{"compound": "reaction Ni(iPr-amd)2* → Ni(iPr-amd)* + iPr-amd* on Ni/Si-terminated NiSi(111) precovered with 3.9 Cl per nm²", "system": "1.54 nm² cell, iPr-amd: N,N'-diisopropylacetamidinate", "method": "rev-vdW-DF2", "remark": "the saddle has no imaginary mode on a rigid slab; the layer rearranges into a higher form than its reference, and a lower one may exist; the search may have missed a lower arrangement of the layer", "dTS(Ni-N), breaking bond [angstrom]": 2.13, "q_Bader(ads) at the TS [e]": -1.27, "change in forward activation energy on including zero-point energy [eV]": 0.03}